First-principles data

- gaseous In(NMe3)⁻, triplet, in loosely held pieces, anion of: (trimethylamine)indium: ωB97X-D3(BJ) Hirshfeld atomic charge of In -0.89 e, Hirshfeld spin population ρ<sub>spin</sub>(In) 1.86